Calculated properties

intermetallic TiCoPdSn (No. 119) by DFT-r2SCAN -> electric field gradient V<sub>zz</sub> at Ti 1.05 ×10²¹ V/m², η of the EFG at Ti 0.00, magnitude of C<sub>Q</sub>(Ti) 6.26 MHz, highest zero-field quadrupole resonance frequency of the Ti nuclei 1.34 MHz, electric field gradient V<sub>zz</sub> at Co -1.30 ×10²¹ V/m², η of the EFG at Co 0.00
RbAsCl6 (F-43m) by r2SCAN+rVV10 -> electric field gradient V<sub>zz</sub> at Rb 0.00 ×10²¹ V/m², electric field gradient V<sub>zz</sub> at As 0.00 ×10²¹ V/m², electric field gradient V<sub>zz</sub> at Cl 29.9 ×10²¹ V/m², η of the EFG at Cl 0.13, magnitude of C<sub>Q</sub>(Cl) 59.0 MHz, highest zero-field quadrupole resonance frequency of the Cl nuclei 29.6 MHz
scandium cobalt arsenide Sc<sub>2</sub>CoAs<sub>2</sub> (No. 194) by DFT-r2SCAN -> electric field gradient V<sub>zz</sub> at Sc 0.14 ×10²¹ V/m², η of the EFG at Sc 0.33, magnitude of C<sub>Q</sub>(Sc) 0.757 MHz, highest zero-field quadrupole resonance frequency of the Sc nuclei 0.160 MHz, electric field gradient V<sub>zz</sub> at Co 11.9 ×10²¹ V/m², η of the EFG at Co 0.04
strontium calcium iridium oxide SrCa<sub>2</sub>IrO<sub>6</sub> (No. 14) by DFT-r2SCAN -> electric field gradient V<sub>zz</sub> at Sr -9.16 ×10²¹ V/m², η of the EFG at Sr 0.39, magnitude of C<sub>Q</sub>(Sr) 67.6 MHz, highest zero-field quadrupole resonance frequency of the Sr nuclei 11.1 MHz, electric field gradient V<sub>zz</sub> at Ca -3.16 ×10²¹ V/m², η of the EFG at Ca 0.96
intermetallic Y<sub>6</sub>RuAg<sub>5</sub> (No. 65) by DFT-r2SCAN -> electric field gradient V<sub>zz</sub> at Ru -1.71 ×10²¹ V/m², η of the EFG at Ru 0.23, magnitude of C<sub>Q</sub>(Ru) 19.1 MHz, highest zero-field quadrupole resonance frequency of the Ru nuclei 5.66 MHz
La2YTe4 (Imma) by r2SCAN+rVV10 -> electric field gradient V<sub>zz</sub> at Y -2.68 ×10²¹ V/m², η of the EFG at Y 0.04
Cu7Ag (C2/m) by DFT-r2SCAN -> electric field gradient V<sub>zz</sub> at Ag 1.29 ×10²¹ V/m², η of the EFG at Ag 0.65
Ti<sub>2</sub>PS<sub>10</sub> (No. 18) by r2SCAN+rVV10 -> electric field gradient V<sub>zz</sub> at P -3.00 ×10²¹ V/m², η of the EFG at P 0.90